DFT (r2SCAN) gives rhombohedral ScTiN2 [R-3m, No. 166] an average volume per atom of 10 Å^3/atom.
DFT (r2SCAN) gives orthorhombic V4NiB4 [Immm, No. 71] a K0 of 273 GPa.
strained cells' stresses (r²SCAN) gives trigonal LuCuZnAsP [P3m1, No. 156] (temperature: 900, bands: hse06, carriers: electrons, doping: 19) a longitudinal elastic constant supplied to AMSET of 161 GPa.
Experimentally, CaAl2Si2O8 (anorthite, P-1) has a thermal conductivity of 1.69 W/(m K) (293 K). Boltzmann equation in r²SCAN gives trigonal CAS2 (CaAl2Si2O8) [P-3c1, No. 165] a wave-like tunneling fraction of the lattice thermal conductivity at room temperature from the Boltzmann transport equation with r2SCAN of 4.35 %, a ratio of largest to smallest principal lattice thermal conductivity at room temperature from the phonon Boltzmann equation at the r²SCAN level of 1.72, a r2SCAN BTE phonon thermal conductivity κph in the direction of poorest heat conduction at room temperature of 6.37 W m-1 K-1, a mode-averaged phonon linewidth normalized by frequency at room temperature with the r2SCAN meta-GGA of 1.0 % and an average κL at room temperature (BTE, r2SCAN) of 9.45 W m-1 K-1.
DFT-PBEsol predicts that orthorhombic CsPdTe [Pnma, No. 62] has a shear modulus of 9 GPa and a Young modulus of 23 GPa.
r²SCAN+U gives Ni2(TeO3)F2 [Pnma] (temperature: 300) (remark: without scattering by spins) a lattice thermal conductivity along the most conductive direction at room temperature (BTE, r2SCAN+U) of 7.15 W m-1 K-1, an average lattice thermal conductivity of the isotopically pure crystal at room temperature (BTE, r2SCAN+U) of 5.67 W m-1 K-1, a BTE-calculated LTC along the a axis at room temperature using r2SCAN+U of 4.88 W m-1 K-1, a lattice thermal conductivity along the b axis at room temperature (BTE, r2SCAN+U) of 7.15 W m-1 K-1 and a κL along c at room temperature (r2SCAN+U, phonon BTE) of 4.69 W m-1 K-1.
In the lab, Sc2O3 (Ia-3) shows a band gap of 6.0 eV (cubic). hybrid DFT (HSE06) gives cubic scandium(III) oxide a theoretical minimum direct energy gap of 5.69 eV.
PBEsol, with the gap widened to HSE06's gives tetragonal K2PtH4 [P4/mmm, No. 123] (carriers: electrons) an optical dielectric constant ε∞ with the gap opened to match HSE06 of 3.2 and a total (electronic + ionic) dielectric constant with the gap shifted to that of HSE06 of 6.7.
DD-RSH-CAM gives orthorhombic NdLuSc2O6 [Pmc21, No. 26] (remark: 4f levels left out) a theoretical band gap of 7.7 eV.
r²SCANh predicts that tetragonal ordered CdSn0.5Ge0.5P2 [I-4, No. 82] (remark: without LO-TO splitting) has a highest Γ-point phonon frequency of 375 cm^-1.
r²SCAN+rVV10 gives the (21-31) facet of rhombohedral Y4Rh3PtSbTe3 [R3m, No. 160] an E_surf of 1.4 J/m2.
r²SCAN+rVV10 gives orthorhombic ordered Mg0.75Hg0.25Sb2 [C222, No. 21] a theoretical band gap of 0.8 eV.